DFT results

PBEsol on HSE06 geometries run on HfO₂ on (001) silicon, mean line of the regular Hf atoms inside the amorphous HfO2 in a stack (remark: one small model of the interface; the frozen core made Hf's shifts 21% too large in test molecules) finished: standard deviation over atoms of the initial-state Hf 4f shift = 0.25 eV
PBEsol on HSE06 geometries run on HfO₂/SiO₂ doped with Al on (001)-oriented Si, mean line of the regular Hf atoms inside the amorphous HfO2 in a stack (remark: one small model of the interface; the frozen core made Hf's shifts 21% too large in test molecules) finished: standard deviation over atoms of the initial-state Hf 4f shift = 0.23 eV
PBEsol on r2SCAN geometries run on Hf₀.₅Zr₀.₅O₂ (orthorhombic) between TiN(111) contacts, mean line of the regular Hf atoms 3 to 5.5 Å from the metal in the orthorhombic Hf0.5Zr0.5O2 in a stack (remark: one small model of the interface; the frozen core made Hf's shifts 21% too large in test molecules) finished: standard deviation over atoms of the initial-state Hf 4f shift = 0.25 eV
PBEsol on r2SCAN geometries run on (001)-oriented monoclinic HfO₂ between two (111)-oriented TiN electrodes, mean line of the regular Hf atoms 3 to 5.5 Å from the metal in the monoclinic HfO2(001) in a stack (remark: one small model of the interface; the frozen core made Hf's shifts 21% too large in test molecules) finished: standard deviation over atoms of the initial-state Hf 4f shift = 0.17 eV